Simulation summary

## Co2 O5 Sr2 (Cc, No. 9)
DFT (r2SCAN) results
net moment: 0.89 μB/atom

## YCCl (C2/m)
r2SCAN+rVV10 results
volume: 19.7 Å³/atom

## Bi2 Dy1 (Cmce, No. 64)
DFT (r2SCAN) results
energy of formation: -0.65 eV/atom

## Ag2 Al4 Te7 (C2, No. 5)
hybrid DFT (HSE06) results
calculated least direct gap: 2.25 eV

## I6 Tc1 V1 (P42/m, No. 84)
r2SCAN+rVV10 results
spin polarisation of a current along its best direction: 0.0 %
largest altermagnetic splitting: 0.00 eV
mean altermagnetic splitting: 0.000 eV
lead of the best altermagnetic order over the best other: -3.8 meV per magnetic atom

## B4 Ir1 W1 (Pmmn, No. 59), spin-unpolarized
DFT (r2SCAN) results
shear modulus: 219 GPa
Young's modulus: 533 GPa

## BaSc2F8 (Cmmm)
r2SCAN+rVV10 results
shear modulus: 30 GPa
Young's modulus: 76 GPa

## KMo2O6 (P4/m)
r2SCAN+U results
volume: 12.9 Å³/atom

## F7 Lu2 Rb1 (Imma, No. 74)
r2SCAN+rVV10 results
calculated band gap: 5.21 eV

## Cu1 Mg4 Ni2 O8 (P-1, No. 2)
DFT (r2SCAN) results
calculated band gap: 0.25 eV

## Cs2 I4 Pd1 (I4/mmm, No. 139)
r2SCAN with spin-orbit coupling results
spin splitting at the valence edge in r2SCAN: 0.000 meV
Rashba coefficient of the valence edge in r2SCAN: 0.00 eV Å
spin splitting at the conduction edge in r2SCAN: 0.000 meV
Rashba coefficient of the conduction edge in r2SCAN: 0.00 eV Å
valley splitting of the valence edge in r2SCAN: 0.000 meV

## C3 Gd1 (Immm, No. 71)
DFT (r2SCAN) results
remark: the magnetic order is undecided
largest atomic moment: 6.91 μB
magnetisation: 0.00 T
size of the spin polarisation at Fermi level: 0.0 %
lead of parallel spins over the best other order: -4 meV per magnetic atom

## As1 Mn1 Tl1 (P4/nmm, No. 129)
r2SCAN+rVV10 results
volume: 23.6 Å³/atom

## F6 Tc1 V1 (R-3, No. 148)
r2SCAN+U results
volume: 13.4 Å³/atom

## As2 Pt1 Si2 (P21, No. 4)
r2SCAN+rVV10 results
bulk modulus: 128 GPa

## ilmenite-type MgSiO3
AFQMC on cohesion (with the RPA's size correction) results
cohesive energy by AFQMC: 5.94 eV per atom
share of the cohesive energy that comes from correlation: 32 %

## Bi1 O2 (Pna21, No. 33)
DFT (r2SCAN) results
energy of formation: -1.10 eV/atom

## C3 Mo2 N4 Ti5 (R3m, No. 160)
DFT (r2SCAN) results
bulk modulus: 309 GPa

## Bi1 Pt1 Se1 (R3m, No. 160)
r2SCAN+D4 results
net moment: 0.00 μB/atom

## Mn2 O5 Si1 (C2/c, No. 15)
r2SCAN+U results
energy of formation: -2.36 eV/atom

## Mo1 O5 V1 (P4/nmm, No. 129)
constrained RPA (on PBEsol's bands without spin) results
repulsion U in the frontier d bands by constrained RPA: 2.2 eV
ratio U/W of the frontier d bands by constrained RPA: 1.53
ratio of the cost of moving an electron between two ions to its orbitals' spread by hopping: 1.55

## K2MgCd3Bi4 (P-4m2)
r2SCAN+rVV10 results
density: 6.71 g/cm³
energy above competing phases: 19 meV/atom
cohesive energy: 2.08 eV/atom
states at Fermi level: 0.42 per eV per atom

## Ba2 Sn1 Te3 (Pmn21, No. 31)
r2SCAN+rVV10 results
volume: 40.3 Å³/atom

## In1 Na1 Se2 (I-42d, No. 122)
hybrid DFT (HSE06) results
net moment: 0.00 μB/atom